At the r²SCAN level, amorphous Ti42Si8N50 with one added In atom (optimized from starting points in the largest free-volume pockets, avg. over sites) (remark: a learned potential made the glass) shows a Bader charge of In (at the easiest hop's saddle) of 0.75 e, a Bader volume of In (at the easiest hop's saddle) of 19.5 Å³, a magnetic moment of In (at the easiest hop's saddle) of 0 μB and a distance from In to its nearest atom (at the easiest hop's saddle) of 2.20 Å.

At the r2SCAN on r2SCAN+rVV10 geometries level, a surface In atom (bonded to 5 O, and to O of the adsorbate; 1.4 Å below the adsorbate-free surface's top heavy atom) beside reacted acetylacetone (enol) (split into C5H7O2 (on In) and H (on O)) on bixbyite-phase In2O3(111) after hydroxylation, with 3.4 OH/nm² in bridging positions (adsorption density 0.56 nm⁻²) (remark: other products may be lower) shows a Bader charge of In (ground state) of 1.95 e and a Bader charge of In (with the core hole, counting its charge) of 2.40 e.

According to r²SCAN, amorphous Ta3N5 with one added In atom (q = +1, average of the lowest-energy sites of the cells) (remark: a learned potential made the glass; charge or spin leaves the guest in some cells) has a Bader charge of In of 1.30 e and a net spin moment of 0.0 μB.

At the r²SCAN level, In_i diffusion in Ir1 O2 (space group #136) (remark: a structure wasn't relaxed in its final electronic state) shows a Bader charge of In (in the lowest state) of 1.85 e, a magnetic moment of In (in the lowest state) of 0 μB, a relaxation volume (in the lowest state) of 16.7 Å³, a shortest In-O distance (in the lowest state) of 2.05 Å and a shortest In-Ir distance (in the lowest state) of 2.49 Å.